Y2FeGe2 in C2/m, #12 / r2SCAN / net magnetic moment μ 0.00 μB per atom
Ca3PbCl8 in R-3m / r2SCAN+rVV10 / formation energy from the elements -2.43 eV atom⁻¹